Computed values

crystal & space group & case & functional & remark & result & experiment \\
\hline
ScZrIn intermetallic & #63 & - & PET-OMat-S (machine-learned potential) & - & volume 23 Å³/atom & - \\
HfZrTiTe3S3 & P1 & - & SCAN+rVV10 & - & density of states within about 0.4 eV of the Fermi level 0.207 states/eV per atom; energy of mixing from HfZrTiS6 and HfZrTiTe6 in the R3 structure 13.21 meV/atom & - \\
zirconium aluminum carbide (Zr$_{3}$AlC) & #221 & lattice parameters set to Ti$_{3}$AlC values & OFR2 & - & density of states within about 0.2 eV of the Fermi level 0.316 states/eV per atom & - \\
Cu3Au-type VPt$_{3}$ & - & under uniaxial strain of +3% in the [001] direction & GAM & - & density of states within about 0.2 eV of the Fermi level 1.251 states/eV per atom; mean Fermi velocity 2.180 10⁵ m/s; spin polarisation near the Fermi level 75.98 %; largest spin moment on one atom 1.617 μB; energy relative to the unstrained cell 7.864 meV/atom; uniaxial stress, positive in tension 5.714 GPa & unstrained VPt3 (phase not stated): ordered moment 1 μB (for V, 1.7 K, atomically ordered) \\
ZrCdGa$_{2}$ intermetallic & #123 & - & DFT (PBEsol) & - & elastic constant C33 188.4 GPa; elastic constant C44 52.36 GPa; Poisson's ratio (Hill average) 0.273; longitudinal speed of sound in a polycrystal 4.738 km/s; transverse speed of sound in a polycrystal 2.646 km/s; elastic Debye temperature 335.9 K & - \\
Hf2 Se4 Ta1 Te2 & #12 & - & rVV10 & without LO-TO splitting & highest zone-center phonon frequency 210 cm-1 & - \\
PtCd$_{2}$In intermetallic & #123 & - & mBEEF & - & density of states within about 0.2 eV of the Fermi level 0.286 states/eV per atom; mean Fermi velocity 11.64 10⁵ m/s & - \\
Ge2 Mg1 O6 Sn1 & #146 & - & r2SCAN+rVV10 & - & lowest optical phonon at the zone centre (negative if imaginary) 110.5 cm⁻¹ & - \\
lanthanum nickel silicide (LaNi$_{3}$Si) & #99 & - & vdW-DF3-opt1 & - & volume 15 Å³/atom & - \\
nickel aluminum germanide (NiAlGe) & #216 & under uniaxial strain of +1.6% in the [110] direction & DFT (PBEsol) & - & lowest optical phonon at the zone centre (negative if imaginary) 204.8 cm⁻¹ & - \\
calcium fluosilicate & Fm$\bar{3}$m, cubic & - & vdW-DF-cx & - & formation energy -3.5 eV/atom & CaSiF6 (tetragonal): formation enthalpy -2824 kJ/mol, or -3.659 eV/atom (298.15 K) \\
indium gallium aluminum antimonide (InGa$_{2}$Al$_{3}$Sb$_{6}$) & #156 & - & EV93 & - & hole mass (harmonic mean over directions) 0.147 m_e & - \\
Cs2NiF5 & P4/mmm & - & r2SCAN meta-GGA & - & largest spin moment on one atom 0.837 μB & - \\
Cu$_{2}$AgSn$_{2}$ intermetallic & #164 & - & HSE06 hybrid DFT & - & volume 19 Å³/atom & - \\
MgLaY intermetallic & #107 & applied [110]–[001] shear of +2.25% & DFT (PBEsol) & - & density of states within about 0.4 eV of the Fermi level 1.173 states/eV per atom; energy relative to the unstrained cell 1.820 meV/atom; shear stress 0.876 GPa & - \\
scandium aluminum nitride (Sc$_{4}$Al$_{3}$N$_{7}$) & #160 & - & HISS & - & calculated smallest direct gap 3.169 eV & - \\